At the r²SCAN level, an O atom (neighbours Ga at 1.89 Å (which has 4 O), Zn at 1.95 Å (3 O), Zn at 2.08 Å (4 O), In at 2.20 Å (6 O); 2.5 Å from the defect) at interstitial H (charge 0; as H on metal; nearest metals Zn at 1.7 Å, Zn at 1.9 Å, In at 2.7 Å, Ga at 2.9 Å and Ga at 3.1 Å) in amorphous InGaZnO4 generated with a cooling rate of 270 K/ps (remark: a learned potential made the glass; the structure isn't a minimum in HSE06; this form is never the stable one in HSE06) shows an isotropic ¹⁷O hyperfine constant a_iso of -10.5 MHz, a ¹⁷O hyperfine tensor eigenvalue closest to zero of -0.3 MHz, a ¹⁷O hyperfine principal value (intermediate in magnitude) of -0.4 MHz and a largest-magnitude ¹⁷O A-tensor principal component of -30.7 MHz. According to LAK on r²SCAN geometries, an O atom (neighbours Ga at 1.85 Å (which has 4 O), Zn at 1.99 Å (4 O), In at 2.20 Å (5 O), In at 2.54 Å (4 O); 3.18 Å from the defect) at an O vacancy (charge +1; the missing O was bonded to 2 In and 2 Zn; nearest metals In at 1.9 Å, Zn at 2.2 Å, In at 2.3 Å, Zn at 2.6 Å and In at 3.4 Å) in a-InGaZnO (In:Ga:Zn = 4:2:3) (remark: not checked against measurements; a learned potential made the glass; this form is never the stable one in HSE06) has an isotropic ¹⁷O hyperfine constant a_iso of -91.0 MHz, a ¹⁷O hyperfine tensor eigenvalue closest to zero of -77.0 MHz, a ¹⁷O hyperfine principal value (intermediate in magnitude) of -77.0 MHz and a largest-magnitude ¹⁷O A-tensor principal component of -118 MHz. At the LAK on r²SCAN geometries level, an O atom (neighbours Ga at 1.90 Å (which has 4 O), Ga at 1.91 Å (5 O), Ga at 1.95 Å (4 O); 2.4 Å from the defect) at interstitial H (charge 0; as H on metal; nearest metals Ga at 1.8 Å, Ga at 1.9 Å, Ga at 2.4 Å, Ga at 2.9 Å and Ga at 3.0 Å) in Ga2O3 in the amorphous phase (remark: a learned potential made the glass; the structure isn't a minimum in HSE06; this form is never the stable one in HSE06) shows an isotropic ¹⁷O hyperfine constant a_iso of -59.3 MHz, a ¹⁷O hyperfine tensor eigenvalue closest to zero of -47.4 MHz, a ¹⁷O hyperfine principal value (intermediate in magnitude) of -47.7 MHz and a largest-magnitude ¹⁷O A-tensor principal component of -82.8 MHz. At the r²SCAN level, an O atom (neighbours Ga at 1.79 Å (which has 4 O), Zn at 1.97 Å (4 O), Zn at 1.97 Å (5 O); 2.46 Å from the defect) at interstitial H (charge 0; as H on metal; nearest metals Ga at 1.8 Å, Ga at 2.5 Å, Zn at 2.7 Å, Zn at 3.1 Å and Zn at 3.3 Å) in a-InGaZnO (In:Ga:Zn = 1:3:6) (remark: a learned potential made the glass; this form is never the stable one in HSE06) shows an isotropic ¹⁷O hyperfine constant a_iso of -9.0 MHz, a ¹⁷O hyperfine tensor eigenvalue closest to zero of 2.6 MHz, a ¹⁷O hyperfine principal value (intermediate in magnitude) of 2.9 MHz and a largest-magnitude ¹⁷O A-tensor principal component of -32.3 MHz. According to r²SCAN, an O atom (neighbours Ga at 1.87 Å (which has 3 O), Zn at 2.00 Å (4 O), Ga at 2.03 Å (5 O), In at 2.25 Å (5 O); 2.85 Å from the defect) at an O vacancy (charge +1; the missing O was bonded to 1 In, 1 Ga and 2 Zn; nearest metals Ga at 1.8 Å, In at 2.3 Å, Zn at 2.3 Å, Zn at 2.5 Å and Zn at 3.4 Å) in amorphous In-Ga-Zn oxide (In:Ga:Zn = 4:1:1) (remark: not checked against measurements; a learned potential made the glass; it may ionize in a larger cell; this form is never the stable one in HSE06) has an isotropic ¹⁷O hyperfine constant a_iso of -46.4 MHz, a ¹⁷O hyperfine tensor eigenvalue closest to zero of -36.4 MHz, a ¹⁷O hyperfine principal value (intermediate in magnitude) of -36.6 MHz and a largest-magnitude ¹⁷O A-tensor principal component of -66.1 MHz. According to HSE06 on r²SCAN geometries, an O atom (neighbours Zn at 1.88 Å (which has 4 O), In at 2.06 Å (3 O), In at 2.14 Å (5 O); 2.91 Å from the defect) at an O vacancy holding one H (charge 0; as H on metal; the missing O was bonded to 2 In and 2 Zn; nearest metals In at 1.9 Å, In at 2.2 Å, Zn at 2.3 Å, Zn at 2.5 Å and In at 3.5 Å) in a-InGaZnO (In:Ga:Zn = 1:1:4) (remark: not checked against measurements; a learned potential made the glass; it may ionize in a larger cell; this form is never the stable one in HSE06) has an isotropic ¹⁷O hyperfine constant a_iso of -63.2 MHz, a ¹⁷O hyperfine tensor eigenvalue closest to zero of -50.7 MHz, a ¹⁷O hyperfine principal value (intermediate in magnitude) of -51.1 MHz and a largest-magnitude ¹⁷O A-tensor principal component of -87.7 MHz. At the r²SCAN level, an O atom (neighbours Ga at 1.85 Å (which has 4 O), Zn at 1.96 Å (3 O), Zn at 2.09 Å (5 O), Zn at 2.13 Å (4 O); 3.35 Å from the defect) at an O vacancy (charge +1; the missing O was bonded to 4 Zn; nearest metals Zn at 1.8 Å, Zn at 1.9 Å, Zn at 2.0 Å, Zn at 2.4 Å and Zn at 3.1 Å) in amorphous Ga-Zn oxide (Ga:Zn = 1:5) (remark: not checked against measurements; a learned potential made the glass; this form is never the stable one in HSE06) shows an isotropic ¹⁷O hyperfine constant a_iso of -42.4 MHz, a ¹⁷O hyperfine tensor eigenvalue closest to zero of -33.1 MHz, a ¹⁷O hyperfine principal value (intermediate in magnitude) of -33.5 MHz and a largest-magnitude ¹⁷O A-tensor principal component of -60.7 MHz. At the LAK on r²SCAN geometries level, an O atom (neighbours Zn at 1.98 Å (which has 4 O), Zn at 1.99 Å (5 O), Zn at 2.04 Å (4 O), In at 2.20 Å (5 O); 2.46 Å from the defect) at interstitial H (charge 0; as H on metal; nearest metals Zn at 1.7 Å, In at 2.5 Å, Zn at 3.1 Å, In at 3.1 Å and In at 3.3 Å) in a-InGaZnO (In:Ga:Zn = 5:1:6) (remark: a learned potential made the glass; the structure isn't a minimum in HSE06; this form is never the stable one in HSE06) shows an isotropic ¹⁷O hyperfine constant a_iso of -43.1 MHz, a ¹⁷O hyperfine tensor eigenvalue closest to zero of -22.7 MHz, a ¹⁷O hyperfine principal value (intermediate in magnitude) of -23.0 MHz and a largest-magnitude ¹⁷O A-tensor principal component of -83.5 MHz. According to HSE06 on r²SCAN geometries, an O atom (neighbours Zn at 1.98 Å (which has 4 O), In at 2.11 Å (6 O), In at 2.11 Å (6 O), In at 2.54 Å (7 O); 2.55 Å from the defect) at interstitial H (charge 0; as H on metal; nearest metals Zn at 1.7 Å, Zn at 2.3 Å, Ga at 2.9 Å, Ga at 3.2 Å and Ga at 3.3 Å) in a-InGaZnO (In:Ga:Zn = 3:2:1) (remark: a learned potential made the glass; the structure isn't a minimum in HSE06; this form is never the stable one in HSE06) has an isotropic ¹⁷O hyperfine constant a_iso of -48.9 MHz, a ¹⁷O hyperfine tensor eigenvalue closest to zero of -31.2 MHz, a ¹⁷O hyperfine principal value (intermediate in magnitude) of -31.4 MHz and a largest-magnitude ¹⁷O A-tensor principal component of -84.3 MHz. At the r²SCAN level, an O atom (neighbours Ga at 1.89 Å (which has 4 O), Ga at 1.95 Å (3 O), In at 2.16 Å (5 O), In at 2.28 Å (7 O); 3.01 Å from the defect) at an O vacancy holding one H (charge 0; as H on metal; the missing O was bonded to 2 Ga; nearest metals Ga at 1.6 Å, Ga at 1.9 Å, Ga at 2.6 Å, In at 3.2 Å and Ga at 3.5 Å) in non-crystalline In-Ga oxide of metal composition In:Ga = 1:2 (remark: not checked against measurements; a learned potential made the glass; it may ionize in a larger cell; this form is never the stable one in HSE06) shows an isotropic ¹⁷O hyperfine constant a_iso of -68.3 MHz, a ¹⁷O hyperfine tensor eigenvalue closest to zero of -61.9 MHz, a ¹⁷O hyperfine principal value (intermediate in magnitude) of -62.1 MHz and a largest-magnitude ¹⁷O A-tensor principal component of -81.0 MHz. At the LAK on r²SCAN geometries level, an O atom (neighbours Ga at 1.96 Å (which has 5 O), In at 2.18 Å (6 O), Zn at 2.29 Å (5 O); H at 0.990 Å; 0.99 Å from the defect) at an O vacancy holding two H (charge +1; as one H on metal and a hydroxyl; the missing O was bonded to 2 Ga and 2 Zn; nearest metals Zn at 1.7 Å, Ga at 1.9 Å, Ga at 2.3 Å, Zn at 2.5 Å and Ga at 3.4 Å) in a-InGaZnO (In:Ga:Zn = 1:3:2) (remark: not checked against measurements; a learned potential made the glass; it may ionize in a larger cell; this form is never the stable one in HSE06) shows an isotropic ¹⁷O hyperfine constant a_iso of -65.5 MHz, a ¹⁷O hyperfine tensor eigenvalue closest to zero of -51.5 MHz, a ¹⁷O hyperfine principal value (intermediate in magnitude) of -52.0 MHz and a largest-magnitude ¹⁷O A-tensor principal component of -93.1 MHz. At the r²SCAN level, an O atom (neighbours Ga at 1.84 Å (which has 3 O), In at 2.13 Å (5 O), In at 2.41 Å (6 O); 3.22 Å from the defect) at an O vacancy (charge +1; the missing O was bonded to 2 In, 1 Ga and 1 Zn; nearest metals Ga at 1.9 Å, In at 2.4 Å, In at 2.5 Å, Zn at 2.5 Å and In at 3.6 Å) in a-InGaZnO (In:Ga:Zn = 3:1:1) (remark: not checked against measurements; a learned potential made the glass; it may ionize in a larger cell; this form is never the stable one in HSE06) shows an isotropic ¹⁷O hyperfine constant a_iso of -60.4 MHz, a ¹⁷O hyperfine tensor eigenvalue closest to zero of -55.5 MHz, a ¹⁷O hyperfine principal value (intermediate in magnitude) of -55.7 MHz and a largest-magnitude ¹⁷O A-tensor principal component of -69.9 MHz. At the r²SCAN level, an O atom (neighbours Zn at 2.10 Å (which has 4 O), In at 2.13 Å (6 O), In at 2.17 Å (4 O), In at 2.18 Å (6 O); 3.39 Å from the defect) at an O vacancy (charge +1; the missing O was bonded to 1 In and 2 Zn; nearest metals Zn at 1.8 Å, In at 1.8 Å, Zn at 1.9 Å, Ga at 3.5 Å and Ga at 3.7 Å) in a-InGaZnO (In:Ga:Zn = 1:2:1) (remark: not checked against measurements; a learned potential made the glass; this form is never the stable one in HSE06) shows an isotropic ¹⁷O hyperfine constant a_iso of -66.1 MHz, a ¹⁷O hyperfine tensor eigenvalue closest to zero of -55.4 MHz, a ¹⁷O hyperfine principal value (intermediate in magnitude) of -55.6 MHz and a largest-magnitude ¹⁷O A-tensor principal component of -87.3 MHz. According to HSE06 on r²SCAN geometries, an O atom (neighbours Zn at 1.94 Å (which has 3 O), Ga at 1.97 Å (4 O), Zn at 2.00 Å (4 O), Zn at 2.06 Å (4 O); 2.47 Å from the defect) at an O vacancy (charge +1; the missing O was bonded to 2 In and 2 Zn; nearest metals Zn at 1.8 Å, In at 2.2 Å, In at 2.5 Å, Zn at 2.6 Å and Ga at 3.3 Å) in a-InGaZnO (In:Ga:Zn = 1:1:2) (remark: not checked against measurements; a learned potential made the glass; this form is never the stable one in HSE06) has an isotropic ¹⁷O hyperfine constant a_iso of -51.4 MHz, a ¹⁷O hyperfine tensor eigenvalue closest to zero of -45.3 MHz, a ¹⁷O hyperfine principal value (intermediate in magnitude) of -45.6 MHz and a largest-magnitude ¹⁷O A-tensor principal component of -63.3 MHz. At the HSE06 on r²SCAN geometries level, an O atom (neighbours Zn at 1.97 Å (which has 4 O), In at 2.15 Å (5 O), In at 2.19 Å (5 O), In at 2.34 Å (6 O); 2.63 Å from the defect) at an O vacancy holding two H (charge +1; as two H on metals; the missing O was bonded to 4 In and 1 Zn; nearest metals Zn at 1.9 Å, In at 2.4 Å, In at 2.6 Å, In at 2.8 Å and In at 2.8 Å) in non-crystalline In-Zn oxide of metal composition In:Zn = 5:1 (remark: a learned potential made the glass; the structure isn't a minimum in HSE06; this form is never the stable one in HSE06) shows an isotropic ¹⁷O hyperfine constant a_iso of -15.8 MHz, a ¹⁷O hyperfine tensor eigenvalue closest to zero of -4.8 MHz, a ¹⁷O hyperfine principal value (intermediate in magnitude) of -5.0 MHz and a largest-magnitude ¹⁷O A-tensor principal component of -37.7 MHz. At the LAK on r²SCAN geometries level, an O atom (neighbours Zn at 1.93 Å (which has 4 O), Ga at 1.96 Å (6 O), In at 2.16 Å (4 O), Ga at 2.24 Å (5 O); 4.01 Å from the defect) at an O vacancy holding one H (charge 0; as H on metal; the missing O was bonded to 2 In, 1 Ga and 1 Zn; nearest metals Zn at 2.1 Å, In at 2.2 Å, In at 2.2 Å, Ga at 2.2 Å and Zn at 3.4 Å) in a-InGaZnO (In:Ga:Zn = 2:1:3) (remark: not checked against measurements; a learned potential made the glass; this form is never the stable one in HSE06) shows an isotropic ¹⁷O hyperfine constant a_iso of -30.2 MHz, a ¹⁷O hyperfine tensor eigenvalue closest to zero of -15.1 MHz, a ¹⁷O hyperfine principal value (intermediate in magnitude) of -15.3 MHz and a largest-magnitude ¹⁷O A-tensor principal component of -60.2 MHz. At the HSE06 on r²SCAN geometries level, an O atom (neighbours Zn at 1.90 Å (which has 3 O), In at 2.21 Å (4 O), In at 2.27 Å (4 O), In at 2.37 Å (6 O); 2.87 Å from the defect) at an O vacancy (charge +1; the missing O was bonded to 1 In and 3 Zn; nearest metals In at 2.2 Å, Zn at 2.2 Å, Zn at 2.3 Å, Zn at 2.5 Å and Zn at 3.7 Å) in a-InGaZnO (In:Ga:Zn = 2:1:2) (remark: not checked against measurements; a learned potential made the glass; it may ionize in a larger cell; this form is never the stable one in HSE06) shows an isotropic ¹⁷O hyperfine constant a_iso of -104 MHz, a ¹⁷O hyperfine tensor eigenvalue closest to zero of -92.0 MHz, a ¹⁷O hyperfine principal value (intermediate in magnitude) of -93.0 MHz and a largest-magnitude ¹⁷O A-tensor principal component of -126 MHz. According to r²SCAN, an O atom (neighbours Ga at 1.89 Å (which has 3 O), Ga at 1.96 Å (4 O), Ga at 2.06 Å (4 O), Zn at 2.19 Å (5 O); 5.29 Å from the defect) at an O vacancy holding one H (charge 0; as H on metal; the missing O was bonded to 2 Ga and 2 Zn; nearest metals Zn at 1.8 Å, Ga at 1.9 Å, Zn at 2.2 Å, Ga at 2.3 Å and Ga at 3.2 Å) in non-crystalline Ga-Zn oxide of metal composition Ga:Zn = 5:1 (remark: not checked against measurements; a learned potential made the glass; this form is never the stable one in HSE06) has an isotropic ¹⁷O hyperfine constant a_iso of -51.3 MHz, a ¹⁷O hyperfine tensor eigenvalue closest to zero of -37.8 MHz, a ¹⁷O hyperfine principal value (intermediate in magnitude) of -38.1 MHz and a largest-magnitude ¹⁷O A-tensor principal component of -77.9 MHz. At the HSE06 on r²SCAN geometries level, an O atom (neighbours Ga at 2.02 Å (which has 6 O), In at 2.14 Å (4 O), In at 2.27 Å (5 O), In at 2.32 Å (4 O); 2.91 Å from the defect) at an O vacancy (charge +1; the missing O was bonded to 4 In; nearest metals In at 1.9 Å, In at 2.3 Å, In at 2.5 Å, In at 2.7 Å and In at 3.6 Å) in a-InGaZnO (In:Ga:Zn = 2:1:1) (remark: not checked against measurements; a learned potential made the glass; this form is never the stable one in HSE06) shows an isotropic ¹⁷O hyperfine constant a_iso of -39.4 MHz, a ¹⁷O hyperfine tensor eigenvalue closest to zero of -30.5 MHz, a ¹⁷O hyperfine principal value (intermediate in magnitude) of -30.8 MHz and a largest-magnitude ¹⁷O A-tensor principal component of -56.9 MHz. According to HSE06 on r²SCAN geometries, an O atom (neighbours Ga at 1.81 Å (which has 3 O), Ga at 2.09 Å (5 O), In at 2.09 Å (5 O); 3.63 Å from the defect) at interstitial H (charge 0; as a hydroxyl; nearest metals Ga at 2.1 Å, Ga at 2.4 Å, Zn at 2.4 Å, Ga at 2.6 Å and Ga at 3.3 Å) in a-InGaZnO (In:Ga:Zn = 1:4:1) (remark: not checked against measurements; a learned potential made the glass; it may ionize in a larger cell; this form is never the stable one in HSE06) has an isotropic ¹⁷O hyperfine constant a_iso of -46.8 MHz, a ¹⁷O hyperfine tensor eigenvalue closest to zero of -30.6 MHz, a ¹⁷O hyperfine principal value (intermediate in magnitude) of -31.7 MHz and a largest-magnitude ¹⁷O A-tensor principal component of -78.1 MHz. According to LAK on r²SCAN geometries, an O atom (neighbours Ga at 1.87 Å (which has 4 O), In at 2.10 Å (4 O), In at 2.25 Å (6 O); 3.1 Å from the defect) at an O vacancy holding one H (charge 0; as H on metal; the missing O was bonded to 2 In, 1 Ga and 1 Zn; nearest metals In at 1.9 Å, In at 2.0 Å, In at 2.6 Å, In at 2.8 Å and Ga at 3.4 Å) in a-InGaZnO (In:Ga:Zn = 2:3:1) (remark: not checked against measurements; a learned potential made the glass; this form is never the stable one in HSE06) has an isotropic ¹⁷O hyperfine constant a_iso of -76.0 MHz, a ¹⁷O hyperfine tensor eigenvalue closest to zero of -60.0 MHz, a ¹⁷O hyperfine principal value (intermediate in magnitude) of -60.0 MHz and a largest-magnitude ¹⁷O A-tensor principal component of -108 MHz. At the r²SCAN level, an O atom (neighbours Ga at 1.85 Å (which has 4 O), Ga at 1.85 Å (4 O), Ga at 1.95 Å (4 O); 2.75 Å from the defect) at an O vacancy (charge +1; the missing O was bonded to 3 Ga; nearest metals Ga at 1.8 Å, Ga at 1.9 Å, Ga at 2.7 Å, Ga at 3.4 Å and Zn at 3.4 Å) in amorphous Ga-Zn oxide (Ga:Zn = 2:1) (remark: not checked against measurements; a learned potential made the glass; this form is never the stable one in HSE06) shows an isotropic ¹⁷O hyperfine constant a_iso of -75.1 MHz, a ¹⁷O hyperfine tensor eigenvalue closest to zero of -66.9 MHz, a ¹⁷O hyperfine principal value (intermediate in magnitude) of -67.2 MHz and a largest-magnitude ¹⁷O A-tensor principal component of -91.1 MHz. According to LAK on r²SCAN geometries, an O atom (neighbours Zn at 2.00 Å (which has 4 O), Zn at 2.04 Å (4 O), Zn at 2.16 Å (4 O), In at 2.19 Å (5 O); 2.37 Å from the defect) at interstitial H (charge 0; as H on metal; nearest metals Zn at 1.6 Å, Zn at 1.8 Å, In at 2.7 Å, Zn at 2.9 Å and Zn at 2.9 Å) in non-crystalline In-Zn oxide of metal composition In:Zn = 1:5 (remark: a learned potential made the glass; the structure isn't a minimum in HSE06; this form is never the stable one in HSE06) has an isotropic ¹⁷O hyperfine constant a_iso of -45.5 MHz, a ¹⁷O hyperfine tensor eigenvalue closest to zero of -24.7 MHz, a ¹⁷O hyperfine principal value (intermediate in magnitude) of -25.0 MHz and a largest-magnitude ¹⁷O A-tensor principal component of -86.6 MHz. According to r²SCAN, an O atom (neighbours In at 2.15 Å (which has 5 O), In at 2.18 Å (5 O), Zn at 2.21 Å (5 O), In at 2.32 Å (5 O), In at 2.58 Å (6 O); 2.78 Å from the defect) at an O vacancy (charge +1; the missing O was bonded to 2 In and 2 Zn; nearest metals Zn at 1.7 Å, In at 2.1 Å, In at 2.2 Å, Zn at 2.9 Å and Zn at 3.4 Å) in amorphous In-Ga-Zn oxide (In:Ga:Zn = 5:1:3) (remark: not checked against measurements; a learned potential made the glass; the structure isn't a minimum in HSE06; it may ionize in a larger cell; this form is never the stable one in HSE06) has an isotropic ¹⁷O hyperfine constant a_iso of -47.3 MHz, a ¹⁷O hyperfine tensor eigenvalue closest to zero of -37.4 MHz, a ¹⁷O hyperfine principal value (intermediate in magnitude) of -37.8 MHz and a largest-magnitude ¹⁷O A-tensor principal component of -66.8 MHz.